Task: estimate the r²SCAN+rVV10 result for the (010) surface of HgZn2Te3 [Cc] (remark: on (010), S next to Zn, H to Te).
Answer: H2S dissociation barrier starting from the gas-phase molecule at the DFT level used 0.36 eV, energy barrier for H2S dissociation from the molecularly adsorbed state with the chosen functional 1.04 eV, H2S dissociation TS energy (functional used in this trial) 0.36 eV and dissociative chemisorption energy of H2S with neighbouring fragments, using the run's exchange-correlation functional 0.09 eV